compound	case	theory	remark	ΔE<sub>max</sub> of the proposed path vs. adsorbed reactant [eV]
dissociation of adsorbed Co(CO)<sub>2</sub> into adsorbed Co(CO) and CO on the Al/Co-terminated CoAl(110) surface bearing 5.5 AlCl per nm²	A = 0.91 nm²	r2SCAN+rVV10//rev-vdW-DF2	the same calculation in rev-vdW-DF2 missed its lab check on clean surfaces' barriers; the layer rearranges into a higher form than its reference, and a lower one may exist; no saddle, as the path falls straight to the products; the slab's lower magnetic state isn't used; the top lies below the separated reactants or products	-0.07
splitting of surface-bound NbI<sub>5</sub> into adsorbed NbI<sub>4</sub> and one iodine adatom on the silicon-terminated (10-12) face of NbSi<sub>2</sub> precovered with 7.8 chlorine atoms per square nanometer	A = 1.53 nm²	r2SCAN+rVV10//rev-vdW-DF2	the same calculation in rev-vdW-DF2 missed its lab check on clean surfaces' barriers; the surface itself rearranges; the layer rearranges into a lower form than its reference; an adsorbed state may be short-lived; it may split as it lands; the layer has a lower arrangement that the search missed; counts from the reactant's rearranged layer; the top may be too high, as its layer is in a higher form than the reactant's; no saddle, as the path falls straight to the products; the top lies below the separated reactants or products	-0.06
reaction AlH3(N(CH3)3)* → AlH2(N(CH3)3)* + H* on Al-terminated γ-TiAl(110) precovered with 6.6 I per nm²	A = 1.37 nm²	optB88-vdW//rev-vdW-DF2	the same calculation in rev-vdW-DF2 missed its lab check on clean surfaces' barriers; the layer rearranges into a higher form than its reference, and a lower one may exist; it may split as it lands; the surface itself rearranges; may include a further rebuilding of the surface; no saddle was found on the path; the top lies below the separated reactants or products	-0.01
reaction AlCpI2* → AlCpI* + I* on Al/Ir-terminated IrAl(110)	-	rev-vdW-DF2	this method missed its lab check; an adsorbate's ring lies on the surface, and has nearly left its metal; no saddle was found on the path	0.25